Simulation summary

When a substitutional molybdenum impurity at the tungsten site (site 1 of 2) in W<sub>3</sub>O<sub>8</sub> (P2/c) (1-in-12 replacement) is calculated with DFT-HSE06, the DOS near E<sub>F</sub> (about ±0.4 eV) is 0.025 states/eV per atom, the spin polarization ratio near the Fermi energy is 75.28 %, the total spin moment per cell is 2 μ_B and the maximum site-projected spin moment is 1.769 μ_B.
We ran PBEsol+U+SOC on Gd substituting for In in Ti2InN (P63/mmc) (1 in 8) and found that its DOS near E<sub>F</sub> (about ±0.4 eV) is 0.617 states/eV per atom, its total spin moment per cell is 8.602 μ_B, its maximum site-projected spin moment is 7.034 μ_B and its magnitude of the largest atomic orbital magnetic moment is 0.010 μ_B.
When Ti2PdNiSi4 (Pm) is calculated with DFT-HSE06, the DOS near E<sub>F</sub> (about ±0.4 eV) is 0.303 states/eV per atom.
We ran vdW-DF-C09 on a neutral Mn-on-Au antisite (site 6 of 7) in MnAu14Ge (Amm2) (32-atom cell) and found that its DOS near E<sub>F</sub> (about ±0.4 eV) is 0.391 states/eV per atom, its spin polarization ratio near the Fermi energy is -14.80 %, its total spin moment per cell is 12.45 μ_B and its maximum site-projected spin moment is 4.217 μ_B.
We ran r2SCAN+D3(BJ)-ATM on a substitutional gold impurity at the titanium site in anti-CdI2-type dititanium oxide (P-3m1) (Au doping level: 5.56%) and found that its DOS near E<sub>F</sub> (about ±0.4 eV) is 0.447 states/eV per atom.
When CaCuO<sub>2</sub> (P4/mmm) is calculated with r2SCAN+SOC, the DOS near E<sub>F</sub> (about ±0.4 eV) is 0.172 states/eV per atom.
When a substitutional vanadium impurity at the molybdenum site in MAX-phase Mo<sub>2</sub>GaC (1-in-16 replacement) is calculated with r2SCAN+SOC, the DOS near E<sub>F</sub> (about ±0.4 eV) is 0.564 states/eV per atom.
When BaCaZn (P4/nmm) is calculated with r2SCAN+D4, the DOS near E<sub>F</sub> (about ±0.4 eV) is 0.891 states/eV per atom.
When a substitutional germanium impurity at the antimony site (next to 6 Zr) in HfZrBiSb (P-3m1) (1-in-8 replacement) is calculated with r2SCAN+SOC, the DOS near E<sub>F</sub> (about ±0.4 eV) is 0.389 states/eV per atom.
We ran r2SCAN+D3(BJ) on WMoPt2 (P4/mmm) and found that its DOS near E<sub>F</sub> (about ±0.4 eV) is 0.724 states/eV per atom.
We ran DFT-HSE06 on Mo substituting for Ir in B2 IrAl (Pm-3m) (12.5% Mo) and found that its DOS near E<sub>F</sub> (about ±0.4 eV) is 0.310 states/eV per atom.
We ran DFT-HSE06 on Pd<sub>6</sub>Te<sub>5</sub>S (R32) and found that its DOS near E<sub>F</sub> (about ±0.4 eV) is 0.420 states/eV per atom and its mixing energy relative to PdTe and PdS in the P63/mmc structure is 23.60 meV/atom.
When Pd substituting for Cu (site 1 of 3) in Co6NiCu3 (P3m1) (16.7% Pd) is calculated with OFR2, the DOS near E<sub>F</sub> (about ±0.4 eV) is 0.867 states/eV per atom, the spin polarization ratio near the Fermi energy is -61.41 %, the total spin moment per cell is 21.85 μ_B and the maximum site-projected spin moment is 1.792 μ_B.
We ran DFT-PBEsol on Nb substituting for Ta in theta-TaN (P-6m2) (5.56% Nb) and found that its DOS near E<sub>F</sub> (about ±0.4 eV) is 0.065 states/eV per atom.
When a neutral niobium vacancy (site 1 of 8) in Nb<sub>4</sub>AsP<sub>3</sub> (Cm) (periodic cell with 32 atoms) is calculated with HSE03, the DOS near E<sub>F</sub> (about ±0.4 eV) is 0.367 states/eV per atom.
When NbMnAu<sub>2</sub> (P4/mmm) is calculated with BEEF-vdW, the DOS near E<sub>F</sub> (about ±0.4 eV) is 0.746 states/eV per atom and the maximum site-projected spin moment is 3.744 μ_B.